Calculated properties

When the reaction O-H* + HfCp2Me2 → O-Hf(C5H5)2Me* + CH4 (HfCp2Me2 = bis(cyclopentadienyl)dimethylhafnium) on amorphous HfO₂ with 6.7 OH per 100 Å² of surface (1.19 nm² surface unit cell, gas-phase pressure of 10 Pa) is calculated with transition-state theory on rev-vdW-DF2//r2SCAN+rVV10 (remark: this method missed its lab check on sticking probabilities; one patch of a glass that a learned potential made), the Arrhenius activation energy Ea with the adsorbed state as initial state, T = 250 °C is 0.67 eV, the base-10 logarithm of the unimolecular rate constant from the adsorbed state in s⁻¹ at 250 °C is 4.8, the log10 of the back-reaction rate constant in s⁻¹ at 250 °C is -10.7 and the log10 of the fraction of impinging molecules that react at 250 °C is -4.3.
When RhSi growth on the Si-terminated (011) surface of MnP-type RhSi (lattice parameters b < a < c) by thermal ALD with Rh(CH₂CHCH₂)₃ first and Si₃H₈ second (doses: 10 Pa for 2 s then 100 Pa for 10 s, with 5 s purges) is calculated with a mean-field microkinetic model on rev-vdW-DF2 (worse than guessing on published processes) (remark: this model missed its lab check; growth from the precursor alone may be false; the precursor already loosens a ligand as it lands; the model has no sink for the precursor's carbon, so any that stays limits growth; no sign that the precursor is stable; rests on which adsorbates are assumed to crowd each other; the precursor may go on decomposing, so the real window may end far lower; the film may be impure), the maximum ALD window temperature in a 50–400 °C scan is 300 °C.
We ran r2SCAN ΔSCF on r2SCAN+rVV10 geometries on a surface Ga atom (bonded to F and 3 N; 1.7 Å below the surface's top heavy atom; one of 3 alike) of GaN (0001) face with adsorbed fluorine (F/top-layer Ga atomic ratio = 0.75) (remark: its lab check passed, but had no case like this; the slab has an unscreened polarization field) and found that its final-state term of ΔEB(Ga 2p3/2) relative to the substrate peak is 0.48 eV.
We ran transition-state theory on rev-vdW-DF2//r2SCAN+rVV10 on the reaction [C5H14NSi]* + CoCp(CO)2 → C5H5* + [C5H14NSi]Co(CO)2* (CoCp(CO)2 = dicarbonyl(cyclopentadienyl)cobalt) at a full inhibitor layer of (dimethylamino)trimethylsilane (bound by SiMe3(NMe2) → SiC5H14N* + ½ H2; 1.9 per nm²) on clean ruthenium (0001) surface (1.57 nm² surface unit cell, gas-phase pressure of 10 Pa) (remark: not checked against measurements; from a constrained structure, not a true saddle; with estimated vibrations) and found that its log10(net TOF / s⁻¹) at 150 °C, without competing reactions is -27.4, its log10(net TOF / s⁻¹) at 250 °C, without competing reactions is -22.5 and its log10(net TOF / s⁻¹) at 350 °C, without competing reactions is -19.5.